{"formula": "Hf4NiSi", "sg": "I422, No. 97", "case": "Au dopant on a Ni site (AuNi), substitution level 1/4", "xc": "DFT (r2SCAN)", "remark": "doubtful: the average over energy may be far from the value at the Fermi level itself, and can even change the other way", "near-Fermi-level density of states (DOS, window half-width ≈ 0.4 eV) [states/eV per atom]": 0.990}
{"formula": "HfTiAs", "sg": "I4/mmm, No. 139", "xc": "DFT (LDA)", "near-Fermi-level density of states (DOS, window half-width ≈ 0.4 eV) [states/eV per atom]": 0.572}
{"formula": "Ti3TaC2", "sg": "P63/mmc, No. 194", "case": "F dopant on a C site (FC), substitution level 1/16", "xc": "r2SCAN+SOC", "near-Fermi-level density of states (DOS, window half-width ≈ 0.4 eV) [states/eV per atom]": 0.607}
{"formula": "Sr2Ag3Au3Ga8", "sg": "Immm", "xc": "DFT (LDA)", "near-Fermi-level density of states (DOS, window half-width ≈ 0.4 eV) [states/eV per atom]": 0.374}